Calculated properties

## β-Si3N4 (P6_3/m), tin at the silicon position (Sn_Si), 1/12 substitution
PET-OMat-S (machine-learned potential) results
ΔE_sub: 4.26 eV

## NiTeSe (P3m1), chlorine at the tellurium position (Cl_Te), 1/9 substitution
DFT (LDA) results
electronic DOS in a window of about ±0.4 eV centered on the Fermi energy: 0.503 states/eV per atom

## (100) Sn3Se2Te surface (Immm), thickness t = 8.7 Å
TPSS results
E_vac − E_CBM: 3.84 eV

## Al2InGaO6 (R3)
DFT (LDA) results
remark: doubtful
directional harmonic mean hole mass ⟨1/m_h*⟩⁻¹: 1.694 m_e

## CdGeSe3 (R3m), 2D form, number of layers: 1
rVV10 results
calculated electronic band gap: 0.00 eV

## B2CTe (P3m1), 2D form, number of layers: 2
rev-vdW-DF2 results
remark: doubtful
cleaving energy: 0.56 J/m2

## SnZn3O4 (Cm)
DFT (r2SCAN) results
conduction-band effective mass: 0.39 m_e

## Zn3Ga2O6 (Cm)
SevenNet-l3i5 (machine-learned potential) results
mean atomic volume: 11.6 A^3/atom

## Ba2MnMoO6 (Fm-3m), nitrogen at the oxygen position (N_O), 16.7% N substitution
hybrid DFT (HSE06) results
calculated widest gap in the density of states around E_F: 2.085 eV
calculated highest occupied to lowest unoccupied eigenvalue gap: 2.085 eV
net spin magnetisation per cell: 4 Bohr magnetons
maximum spin magnetic moment on a single atom: 3.700 Bohr magnetons

## Si7Ge (P-42m), under +2.4% of biaxial strain in the (001) plane
DFT (r2SCAN) results
calculated widest gap in the density of states around E_F: 0.377 eV
calculated highest occupied to lowest unoccupied eigenvalue gap: 0.377 eV

## Al2AsP (P-4m2)
DFT (r2SCAN) results
mean atomic volume: 21.7 A^3/atom

## (11-20) Cd2SSe surface (R3m), thickness t = 4.2 Å
DFT-PBE results
calculated direct gap E_g,dir: 2.218 eV

## Sn2GeSeTe2 (P3m1), (11-20) surface, 8.7 Å film
DFT (r2SCAN) results
valence band maximum below the vacuum level: 4.89 eV

## Mg4S3Te (P3m1), (11-20) surface, 10.4 Å film
rSCAN results
E_vac − E_CBM: 2.95 eV

## MgZnSe2 (P-4m2), gallium at the magnesium position (Ga_Mg), 1/8 substitution
DFT-PBE results
net spin magnetisation per cell: 0.926 Bohr magnetons
maximum spin magnetic moment on a single atom: 0.183 Bohr magnetons

## ZrN (P63/mmc), (10-10) surface, 8.2 Å film
DFT (r2SCAN) results
vacuum work function: 3.96 eV
observed: ZrN (Fm-3m): work function 3.9 eV